formula & space group & case & theory & remark & result \\
\hline
Ba$_{2}$Ir$_{3}$O$_{9}$ & #197 & - & vdW-DF & - & density of electronic states g(E) within roughly 0.4 eV on either side of the Fermi level 0.549 states/eV per atom \\
Sr$_{6}$TaO$_{8}$ & #225 & Na substitutional on Sr ($\mathrm{Na_{Sr}}$), 1 in 12 & HSE06 & - & energy of substitution -0.1 eV \\
PtTa$_{2}$Se$_{6}$ & #12 & two-dimensional (2D) nanosheet, 1 layer & r2SCAN+rVV10 & - & density of electronic states g(E) within roughly 0.2 eV on either side of the Fermi level 0.153 states/eV per atom \\
GaVO4 & P2/c & - & PBEsol & doubtful & m$_{h}$* (harmonic average over directions) 1.026 m_e \\
TiCo$_{2}$P$_{2}$ (11$\bar{2}$0) & #164 & 7.2 Å film & BEEF-vdW & - & density of electronic states g(E) within roughly 0.2 eV on either side of the Fermi level 1.077 states/eV per atom \\
InAl$_{3}$P$_{2}$Sb$_{2}$ & #160 & Sn substitutional on Sb ($\mathrm{Sn_{Sb}}$) (next to 4 Al), 1 in 8 & HSE06 & doubtful & computed largest energy gap near the Fermi level 0.594 eV; total magnetization of the cell 0.000 μB; largest local spin magnetic moment μ$_{spin}$ 0.000 μB \\
Sc3Pd2Zn7 & C2/m & Cd substituting for Pd, 1 in 6 & r2SCAN+rVV10 & - & density of electronic states g(E) within roughly 0.4 eV on either side of the Fermi level 0.658 states/eV per atom \\
AuCuSn$_{2}$ & #1 & neutral Sn interstitial ($\mathrm{Sn_{i}}$), 24-atom cell, from the pure elements & PET-MAD-S 1.6 (machine-learned potential) & - & defect formation energy 1.1 eV \\